At the GGA-PBEsol level, trigonal CoIrLiSi (P3m1, No. 156) (3:3 superlattice) shows a compression modulus of 217 GPa.
At the EAM (force field) level, tetragonal CuMoTi (P4/nmm, No. 129) shows a compression modulus of 141 GPa.
According to PET-OMat-S (machine-learned potential), tetragonal CuInV (P4/nmm, No. 129) has a compression modulus of 114 GPa.
According to PET-OMAD-S (machine-learned potential), tetragonal Ca₂CuGe₃Zn₄ (P4̄m2, No. 115) has a compression modulus of 69 GPa.
At the PET-MAD-S 1.6+D3(BJ) (machine-learned potential) level, monoclinic S₂Se₂SrY₂ (P2/m, No. 10) (1:1 superlattice) shows a compression modulus of 45 GPa.
At the PET-OMat-S (machine-learned potential) level, hexagonal Gd₂GeNi₂Sn (P6̄m2, No. 187) (1:1 superlattice) shows a compression modulus of 76 GPa.
At the rVV10 level, PdTeSe (P3m1) (3 + 3 superlattice) shows a compression modulus of 60 GPa.
According to PET-MAD-S 1.6 (machine-learned potential), rhombohedral Ge₂Ta₃Ti₃ (R3̄, No. 148) (2:2 superlattice) has a compression modulus of 134 GPa.
According to PET-MAD-S 1.6 (machine-learned potential), monoclinic LaLuO₈V₂ (P2/c, No. 13) (2:2 superlattice) has a compression modulus of 115 GPa.
According to SevenNet-0 (machine-learned potential), monoclinic CaGeIrPtSi (P2₁/m, No. 11) (2:2 superlattice) has a compression modulus of 123 GPa.
According to MACE-MPA-0+D3(BJ) (machine-learned potential), triclinic HO₃RbS (P1̄, No. 2) has a compression modulus of 22 GPa.
According to PET-MAD-S 1.6 (machine-learned potential), tetragonal AgBr₄Cu₂ (P4̄2m, No. 111) has a compression modulus of 21 GPa.
According to PET-OMAD-S (machine-learned potential), Ir3Rh3Sn2 (R-3m) (1 + 1 superlattice) has a compression modulus of 259 GPa.
At the SevenNet-0+D3(BJ) (machine-learned potential) level, Zn2HfSnO6 (R3) (1 + 1 superlattice) shows a compression modulus of 180 GPa.
According to MACE-MPA-0 (machine-learned potential), orthorhombic Co₃Ni₃Pt₂ (Pmmm, No. 47) (1:1 superlattice) has a compression modulus of 221 GPa.
According to r2SCAN meta-GGA, trigonal ordered Ba₀.₅Sr₀.₅O (P3̄m1, No. 164) (2:2 superlattice) has a compression modulus of 82 GPa.
According to HSE06 hybrid DFT, wurtzite CdS (P6₃mc, No. 186) has a compression modulus of 60 GPa. Measurements on it find a bulk modulus of 62 GPa.
According to PET-MAD-S 1.6 (machine-learned potential), TiAlB4 (P6/mmm) (1 + 1 superlattice) has a compression modulus of 197 GPa.
At the EAM (force field) level, cubic W (Im3̄m, No. 229) shows a compression modulus of 308 GPa. Experimentally, it has a bulk modulus of 311 GPa (293 K).
At the EAM (force field) level, monoclinic Ag₂Al₃CuMoW (Pm, No. 6) (2:2 superlattice) shows a compression modulus of 95 GPa.
According to GGA-PBEsol, tetragonal Hf₄SnZn (P4/nmm, No. 129) (2:2 superlattice) has a compression modulus of 109 GPa.
At the PET-MAD-S 1.6 (machine-learned potential) level, monoclinic I₂Pb₃SSe (Cm, No. 8) (1:1 superlattice) shows a compression modulus of 17 GPa.
According to SevenNet-l3i5 (machine-learned potential), tetragonal Ge₂Ni₂Zr (I4/mmm, No. 139) has a compression modulus of 152 GPa.
At the MACE-MPA-0 (machine-learned potential) level, rhombohedral BiRu₃SbTi₂ (R3m, No. 160) (1:1 superlattice) shows a compression modulus of 196 GPa.